At the optB88-vdW//rev-vdW-DF2 level, CH3C(C)NH adsorbed on Rh(111) (remark: the same calculation in rev-vdW-DF2 missed its lab check) shows a formation energy (against CH4(g), NH3(g) and H2(g)) of 2.70 eV. According to RPBE//rev-vdW-DF2, H* on F-precovered, Si-terminated tetragonal MoSi₂(112) (9.7 F/nm²) (surface cell area 1.24 nm²) (remark: the same calculation in rev-vdW-DF2 missed its lab check on clean surfaces; the surface itself rearranges; may include a further rebuilding of the surface) has a formation energy (against H2(g)) of -0.15 eV and a change in adsorption energy from the clean surface (positive if weaker) of 0.32 eV. According to r2SCAN+rVV10//rev-vdW-DF2, CFO_ads on cobalt (0001) (remark: the same calculation in rev-vdW-DF2 missed its lab check) has a formation energy (against H2O(g), CH4(g), HF(g) and H2(g)) of 2.00 eV. According to r2SCAN+rVV10//rev-vdW-DF2, Cu(CH3C(O)CHC(CH2)O) adsorbed on Al-terminated θ-CuAl2(001) (remark: the same calculation in rev-vdW-DF2 missed its lab check) has a formation energy (against Cu(s), CH4(g), H2O(g) and H2(g)) of 4.54 eV. According to DD-PBE0, N on O's site in amorphous InGaZnO4 (cooled at 270 K/ps) (at an O site originally bonded to Zn at 1.87 Å, Zn at 1.98 Å, In at 2.08 Å, In at 2.22 Å, Fermi level at the conduction band minimum, against ½N2 and ½O2) (remark: a learned potential made the glass; not checked against measurements, and a related check on crystals missed; one site in one model) has a formation energy (charge -1) of 3.57 eV. At the optB88-vdW//rev-vdW-DF2 level, CCO on the (111) surface of iridium precovered with 3.9 CO species per nm² (surface cell area 1.03 nm²) (remark: the same calculation in rev-vdW-DF2 missed its lab check on clean surfaces) shows a formation energy (against CH4(g), H2O(g) and H2(g)) of 2.87 eV and a change in adsorption energy from the clean surface (positive if weaker) of 0.17 eV. According to RPBE//rev-vdW-DF2, SiI₂OH on CsCl-type RuSi(110) terminated by both Ru and Si (remark: the same calculation in rev-vdW-DF2 missed its lab check) has a formation energy (against H2O(g), SiH4(g), HI(g) and H2(g)) of -2.83 eV. According to RPBE//rev-vdW-DF2, Ru(CH2CHCHCH)(PhEt) adsorbed on Ru(10-11) (PhEt: ethylbenzene) (remark: the same calculation in rev-vdW-DF2 missed its lab check) has a formation energy (against Ru(s), CH4(g) and H2(g)) of 13.18 eV. At the HISS level, one F atom replacing one O atom in amorphous Ga-Zn oxide (Ga:Zn atomic ratio 1:2) (in place of an O atom that was bonded to Ga at 1.83 and 1.85 Å and Zn at 1.99 Å, Fermi level at the bottom of the conduction band, with 1/2 F₂ and 1/2 O₂ as references) (remark: a learned potential made the glass; not checked against measurements; one site in one model) shows a formation energy (charge +1) of 0.46 eV and a formation energy (charge -1) of 0.93 eV. At the HSE06 level, C_i near the SiO₂/4H-SiC(112̄0) interface (2.2 Å into the amorphous SiO2 from interface 1, bonded to 1 O + 1 Si at charge +2, bonded to 1 O + 2 Si at charge -2, Fermi level at the VBM of 4H-SiC, against graphite) (remark: one site in one model; includes a wider rearrangement of the stack; the defect moves or rebonds away from this site; not checked against measurements) shows a formation energy (charge +2) of 3.97 eV. According to HSE06 (relaxed in HSE06), interstitial Cl in a non-crystalline In-Ga-Zn mixed oxide (In:Ga:Zn = 1:4:1 by moles of metal) (E_F = E_CBM, with respect to ½Cl₂, site geometry at charge -1: chloride ion, d(Cl–Zn) = 2.33 Å, d(Cl–In) = 2.71 Å) (remark: a learned potential made the glass; not checked against measurements; one site in one model) has a formation energy (charge -1) of -1.14 eV. According to rev-vdW-DF2, SiCl2N(CH3)2 adsorbed on Si-terminated Mo3Si(110) (remark: this method missed its lab check) has a formation energy (against CH4(g), NH3(g), SiH4(g), HCl(g) and H2(g)) of -1.98 eV. According to RPBE//rev-vdW-DF2, Ru(CO)/RuAl(100) (Al-terminated) (remark: the same calculation in rev-vdW-DF2 missed its lab check) has a formation energy (against Ru(s), CH4(g), H2O(g) and H2(g)) of 1.86 eV. According to RPBE//rev-vdW-DF2, CH₂C(CH₂)NH₂/CoSi₂(111) (Si-terminated) (remark: the same calculation in rev-vdW-DF2 missed its lab check) has a formation energy (against CH4(g), NH3(g) and H2(g)) of 3.66 eV. According to rev-vdW-DF2, BH adsorbed on the Mo(110) surface precovered with 10.7 × 10^14 F atoms/cm² (surface cell area 1.12 nm²) (remark: this method missed its lab check on clean surfaces; the layer rearranges into a higher form than its reference, and a lower one may exist; the layer has a lower arrangement that the search missed) has a formation energy (against BH3(g) and H2(g)) of -1.44 eV and a change in adsorption energy from the clean surface (positive if weaker) of 0.21 eV. At the HISS level, oxygen vacancy near the a-HfO₂/a-InGaZn₄O₇ interface (at a depth of 4.0 Å in amorphous InGaZn₄O₇ from interface 1, with 1 In and 3 Zn nearest neighbors, E_F = E_VBM of a-InGaZn₄O₇, relative to molecular O₂) (remark: one site in one model; not checked against measurements) shows a formation energy (charge +1) of 0.92 eV. At the r2SCAN level, interstitial H near the interface of amorphous Al2O3 on amorphous SiO2 (1.5 Å into the amorphous SiO2 from interface 2, bonded to 1 O at charge +1, bonded to 1 Al at charge -1, Fermi level at the VBM of amorphous Al2O3, against H2 molecules) (remark: one site in one model; the H stays a proton, with its electrons on the stack's own atoms; not checked against measurements) shows a formation energy (charge 0) of 1.99 eV. According to optB88-vdW//rev-vdW-DF2, Ta(N(CH3)2)3N adsorbed on N-terminated ε-TaN(10-11) (remark: the same calculation in rev-vdW-DF2 missed its lab check) has a formation energy (against Ta(s), CH4(g), NH3(g) and H2(g)) of -0.29 eV. According to HSE06 (relaxed in HSE06), O interstitial in amorphous In-Ga-O (In:Ga = 1:5) (at a site where it rests at charge 0 as a peroxide ion, with O bonded to Ga at 1.88 Å, Ga at 1.96 Å, and O bonded to Ga at 1.87 Å, Fermi level at the conduction band minimum, against ½O2) (remark: a learned potential made the glass; not checked against measurements, and a related check on crystals missed; one site in one model) has a formation energy (charge 0) of 1.19 eV, a formation energy (charge -1) of 0.38 eV and a formation energy (charge -2) of -1.22 eV. According to r2SCAN, H interstitial near the Si₄O₅N₂–Si(001) interface (0.5 Å into the Si from interface 2, bonded to 1 N at charge +1, bonded to 1 Si at charge -1, Fermi level at the VBM of Si, against H2 molecules) (remark: one site in one model; not checked against measurements) has a formation energy (charge 0) of 1.16 eV and a formation energy (charge -1) of 1.65 eV. According to HSE06 (relaxed in HSE06), interstitial F in amorphous Ga-Zn oxide (Ga:Zn = 1:1) (at a site where it rests at charge -1 as a fluoride ion, with F bonded to Zn at 1.97 Å, Zn at 2.08 Å, Zn at 2.25 Å, Fermi level at the conduction band minimum, against ½F2) (remark: a learned potential made the glass; not checked against measurements; one site in one model) has a formation energy (charge -1) of -3.21 eV. At the HSE06 level, nitrogen incorporated in place of oxygen in an amorphous oxide of In, Ga and Zn in the atomic ratio 1:2:1 (E_F = E_C, relative to ½N₂ and ½O₂, O site with neighbors Ga (1.84 Å), Ga (1.93 Å), In (2.10 Å) and Zn (2.30 Å) in the pristine host) (remark: a learned potential made the glass; not checked against measurements, and a related check on crystals missed; one site in one model) shows a formation energy (charge +1) of 5.15 eV and a formation energy (charge -1) of 3.03 eV. According to HISS, F interstitial in amorphous In-Zn-O (In:Zn = 2:1) (site-averaged, Fermi level at the conduction band minimum (n-type limit), ½F₂ reference) (remark: a learned potential made the glass; not checked against measurements) has a formation energy (charge -1) of -3.47 eV. At the optB88-vdW//rev-vdW-DF2 level, Ni(cyclo[CCHCHCHCH])(CH2CHCH2) adsorbed on Ni(111) (remark: the same calculation in rev-vdW-DF2 missed its lab check) shows a formation energy (against Ni(s), CH4(g) and H2(g)) of 7.56 eV. According to RPBE//rev-vdW-DF2, CH₃N(CH₃)CH₂CHN(CH₃)CH₃ on the Al/Ni-terminated (110) surface of NiAl (remark: the same calculation in rev-vdW-DF2 missed its lab check) has a formation energy (against CH4(g), NH3(g) and H2(g)) of 7.97 eV. At the rev-vdW-DF2 level, Pt(acac) adsorbed on Pt(111) (acac: acetylacetonate) (remark: this method missed its lab check) shows a formation energy (against Pt(s), CH4(g), H2O(g) and H2(g)) of 5.42 eV. At the HSE06 level, O vacancy in amorphous In–Ga–O with a cation ratio In:Ga of 1:2 (average over 4 sites with 2 In + 2 Ga around the O site, E_F at the CBM, relative to ½O₂) (remark: a learned potential made the glass; not checked against measurements; some of its traps are shallow in r2SCAN, and may ionise in a larger cell) shows a formation energy (charge 0) of 3.50 eV. According to HISS, one N atom replacing one O atom in amorphous Ga-Zn oxide (Ga:Zn atomic ratio 1:5) (E_F = E_C, relative to ½N₂ and ½O₂, O site with Zn neighbors at 1.82, 2.05, 2.12 and 2.18 Å in the pristine host) (remark: a learned potential made the glass; not checked against measurements, and a related check on crystals missed; one site in one model) has a formation energy (charge +1) of 6.73 eV and a formation energy (charge -1) of 3.36 eV. At the HISS level, interstitial O in amorphous In-Ga-Zn oxide (In:Ga:Zn = 4:1:1) (at a site where it rests at charge 0 as a peroxide ion, with O bonded to Zn at 2.08 Å, In at 2.16 Å, and O bonded to In at 2.18 Å, In at 2.31 Å, Zn at 2.36 Å, Fermi level at the conduction band minimum, against ½O2) (remark: a learned potential made the glass; not checked against measurements, and a related check on crystals missed; a single hole may be bound too weakly; one site in one model) shows a formation energy (charge -1) of 0.13 eV. According to HSE06 (relaxed in HSE06), interstitial O in a non-crystalline In-Ga-Zn mixed oxide (In:Ga:Zn = 1:3:6 by moles of metal) (E_F = E_c, μ = ½E(O₂), O_a–O_b peroxo species when q = 0, r(O_a–Zn) = 1.96, 1.98 Å, r(O_b–Zn) = 2.01, 2.07 Å) (remark: a learned potential made the glass; not checked against measurements, and a related check on crystals missed; one site in one model) has a formation energy (charge -1) of -0.12 eV and a formation energy (charge -2) of -1.51 eV. According to rev-vdW-DF2, SiH₂F/Mo₅Si₃(110) (Si-terminated) (remark: this method missed its lab check) has a formation energy (against HF(g), SiH4(g) and H2(g)) of -2.51 eV. At the HISS level, an interstitial N2 molecule in amorphous In-Ga-Zn oxide (In:Ga:Zn = 2:3:1) (at a site beside a void where it rests at charge 0 as an N2 molecule, with N bonded to no metal, and N bonded to no metal, Fermi level at the conduction band minimum, against N2 gas) (remark: a learned potential made the glass; not checked against measurements; without dispersion; one site in one model; includes a lasting rearrangement of the glass) shows a formation energy (charge 0) of 1.31 eV.